DFT results

We ran r2SCAN with HSE06 band edges on a substitutional palladium impurity at the tantalum site in orthorhombic tantalum nitride Ta₃N₅ (Cmcm) (on the 4c site with 6 N neighbours at a mean 2.08 Å) (remark: a lower state may be missing; a further charge may be stable; a charge may not be stable) and found that its lowest stable charge state q is -5 e.
When a substitutional palladium impurity at the yttrium site in YAG (Al₅Y₃O₁₂) (Ia-3d) is calculated with HSE06 (remark: the carriers may be the host's own; a charge may not be stable; a further charge may be stable), the lowest stable charge state q is -3 e.
When a substitutional copper impurity at the zinc site in tetragonal ordered Mg₀.₅Zn₀.₅Se (P-4m2) (an ordered alloy) is calculated with HSE06 (remark: this method missed its lab check), the lowest stable charge state q is -1 e.
We ran r2SCAN with HSE06 band edges on interstitial Zn in α-TeO2 (P41212) (remark: a lower state may be missing) and found that its lowest stable charge state q is -2 e.
We ran DD-RSH-CAM on a substitutional beryllium impurity at the yttrium site in rhombohedral YOF (remark: a further charge may be stable; this method missed its lab check) and found that its lowest stable charge state q is -1 e.
We ran r2SCAN with HSE06 band edges on a substitutional carbon impurity at the selenium site in cubic ordered Mg₀.₂₅Zn₀.₇₅Se (P-43m) (an ordered alloy) (remark: a further charge may be stable) and found that its lowest stable charge state q is -2 e.
When interstitial Ta in monoclinic ZrO2 (P21/c) is calculated with r2SCAN with HSE06 band edges (remark: a lower state may be missing), the lowest stable charge state q is -1 e.
When interstitial Mg in luzonite Ga3AlAs4 (P-43m) (an ordered alloy) is calculated with HSE06 (remark: a further charge may be stable; a lower state may be missing; the guest may have taken a host atom's site; this method missed its lab check), the lowest stable charge state q is 0.00 e.